Calculated properties

Li3GaN2 (I41/amd)
functional: PET-OMat-S+D3(BJ) (machine-learned potential)
formation energy per atom: -0.47 eV per atom

LiFePO4 (I-4), spins ferromagnetic
functional: r2SCAN meta-GGA
formation energy per atom: -2.19 eV per atom
experimental value: LiFePO4 (triphylite, Pnma): formation enthalpy = -1616 kJ/mol (298 K)

ZrTiO4 (P21/m), at 9 GPa
functional: DFT-LDA
remark: doubtful
hole effective mass (harmonic mean over directions): 1.164 m_e

W3Ni (Pm-3m)
functional: PET-OMat-S (machine-learned potential)
remark: without LO-TO splitting
highest phonon wavenumber at q = 0 (without LO–TO splitting): 223 cm-1

Zr2CSe MAX phase (P6_3/mmc)
functional: GGA-PBEsol
volume per atom: 16.0 Å3/atom

Sc4Ga3AlN8 (Pm)
functional: DFT-LDA
remark: doubtful: it includes the strain energy of another functional's geometry
formation energy per atom: -1.48 eV per atom

PbSi5C6 (P31m)
functional: GFN1-xTB (tight binding)
elastic stiffness coefficient c13: 75.28 GPa
elastic stiffness coefficient c33: 423.3 GPa
elastic stiffness coefficient c44: 93.86 GPa
Poisson's ratio from the Hill-averaged bulk and shear moduli: 0.240
longitudinal sound speed in the polycrystalline material: 8.425 km s⁻¹
transverse sound velocity v_t of the polycrystalline aggregate: 4.929 km s⁻¹

ordered Hf0.75Ti0.25O2 (Immm), biaxially strained by +0.75% in the (001) plane
functional: PET-OMAD-S (machine-learned potential)
E_strained − E_unstrained: 2.375 meV/atom
mean in-plane stress (negative in compression): 4.222 GPa

NaAuRe2O8 (I-4)
functional: SevenNet-l3i5 (machine-learned potential)
volume per atom: 15.0 Å3/atom

ordered Zn0.5Cd0.5SiO3 (Cm)
functional: PBE+D3
remark: doubtful
hole effective mass (harmonic mean over directions): 0.887 m_e

Co7Pd3 (P3m1), +1% strain applied along the [1-100] axis
functional: GGA-PBE
N(E) within ~0.2 eV of E_F: 0.946 states/eV per atom
spin polarization ratio near the Fermi energy: -67.88 %
maximum site-projected spin moment: 1.903 Bohr magnetons
E_strained − E_unstrained: 0.788 meV/atom
uniaxial stress (tension positive): 2.172 GPa

α-BaSnP2O8, -3% strain applied along the [010] axis
functional: GGA-PBE
remark: doubtful
hole effective mass (harmonic mean over directions): 2.099 m_e